{"compound": "Nb3S4", "space_group": "P63/m", "method": "GGA-PBE", "remark": "doubtful", "electronic DOS in a window of about ±0.4 eV centered on the Fermi energy [states/eV per atom]": 0.387}
{"compound": "Hf1 Si2 Ti1(010) slab", "space_group": "Pmc21, No. 26", "system": "10.2 Å thin film", "method": "revPBE", "vacuum work function [eV]": 3.82}
{"compound": "B1 Mg1 Na1 O3", "space_group": "C2/c, No. 15", "system": "neutral Na vacancy, 36-atom simulation cell, with respect to the elemental phases", "method": "SCAN", "remark": "doubtful: it includes the strain energy of another functional's geometry", "formation enthalpy [eV]": 4.02}
{"compound": "Ti2C", "space_group": "R-3m", "system": "(11-20) surface, 7.7 Å film", "method": "GGA-PBEsol", "remark": "doubtful: it includes the strain energy of another functional's geometry", "surface energy [J/m²]": 3.30}
{"compound": "Pd1 Si2 Ti1", "space_group": "Pmn21, No. 31", "system": "neutral Ti vacancy, supercell of 32 atoms", "method": "GGA-PBEsol", "average outward breathing displacement of the defect's nearest neighbours [Å]": -0.071, "maximum host-atom displacement [Å]": 0.370}
{"compound": "BiPTa2O4S4", "space_group": "Cm", "system": "sheet, 2 layers", "method": "GGA-PBE", "effective mass of electrons [m₀]": 0.66}
{"compound": "ZnWO4", "space_group": "P2/c", "method": "HSE06@PBE", "theoretical largest energy gap near the Fermi level [eV]": 4.656, "theoretical E_LUMO − E_HOMO [eV]": 4.656}
{"compound": "pyrite-type CuSe2", "method": "GGA-PBE", "electronic DOS in a window of about ±0.4 eV centered on the Fermi energy [states/eV per atom]": 0.565}
{"compound": "LiNbO3-type MgSiO3(11-20) slab", "system": "7.3 Å thin film", "method": "GGA-PBEsol", "ionisation energy [eV]": 6.82}
{"compound": "Al3 In1 Zn1", "space_group": "P-1, No. 2", "method": "GGA-PBEsol", "average distance between In and its 12 nearest neighbours [Å]": 2.998}
{"compound": "YNbSi4", "space_group": "C2", "system": "Ta substituting for Nb, 1 in 5", "method": "GGA-PBE", "remark": "doubtful: the average over energy may be far from the value at the Fermi level itself, and can even change the other way", "electronic DOS in a window of about ±0.4 eV centered on the Fermi energy [states/eV per atom]": 0.269}
{"compound": "delafossite PdCoO2(11-20) slab", "space_group": "R-3m, No. 166", "system": "4.3 Å thin film", "method": "GGA-PBE", "electronic DOS in a window of about ±0.2 eV centered on the Fermi energy [states/eV per atom]": 0.897}
{"compound": "Hf2PSeSCl", "system": "sheet", "method": "GGA-PBEsol", "remark": "doubtful", "EA [eV]": 5.12}
{"compound": "Al3 As1 P2(100) slab", "space_group": "I-4m2, No. 119", "system": "7.9 Å thin film", "method": "GGA-PBE", "theoretical electronic band gap [eV]": 1.26}
{"compound": "chalcopyrite AgGaS2(110) slab", "space_group": "I-42d, No. 122", "system": "8.0 Å thin film", "method": "r²SCAN", "EA [eV]": 4.05}
{"compound": "B1 LaSb", "system": "Ba dopant on a La site, 1/16 substitution", "method": "MACE-MPA-0 (machine-learned potential)", "substitution energy [eV]": 1.15}
{"compound": "Si7 Sn1", "space_group": "R3, No. 146", "system": "neutral Sn vacancy, supercell of 32 atoms", "method": "GGA-PBE", "maximum atom-resolved spin moment [μ_B]": 0.000}
{"compound": "C1 O1 Sc2(11-20) slab", "space_group": "P-6m2, No. 187", "system": "3.8 Å thin film", "method": "GGA-PBE", "remark": "doubtful: it includes the strain energy of another functional's geometry", "surface energy [J/m²]": 1.18}
{"compound": "bcc In", "method": "GGA-PBE", "remark": "doubtful", "electronic DOS in a window of about ±0.4 eV centered on the Fermi energy [states/eV per atom]": 0.538}
{"compound": "As1 Au2 Ga1 Li4", "space_group": "R3m, No. 160", "system": "neutral Ga vacancy, 32-atom simulation cell, with respect to the elemental phases", "method": "PET-OMAD-S (machine-learned potential)", "formation enthalpy [eV]": 1.51}
{"compound": "MgZnO2", "space_group": "P-4m2", "system": "neutral O vacancy, 32-atom cell", "method": "GGA-PBEsol", "average outward breathing displacement of the defect's nearest neighbours [Å]": -0.101, "maximum host-atom displacement [Å]": 0.245}
{"compound": "As2 Fe2 K1", "space_group": "I4/mmm, No. 139", "method": "r²SCAN", "electronic DOS in a window of about ±0.4 eV centered on the Fermi energy [states/eV per atom]": 0.634, "degree of spin polarisation around E_F [%]": -25.32, "maximum atom-resolved spin moment [μ_B]": 1.408}
{"compound": "As1 Ga1 In1 N1", "space_group": "P3m1, No. 156", "method": "GGA-PBEsol", "electronic DOS in a window of about ±0.2 eV centered on the Fermi energy [states/eV per atom]": 0.110}
{"compound": "C1 Hf1 N2 Nb2", "space_group": "P-3m1, No. 164", "system": "Ta dopant on a Hf site, 1/4 substitution", "method": "GGA-PBEsol", "electronic DOS in a window of about ±0.4 eV centered on the Fermi energy [states/eV per atom]": 0.378}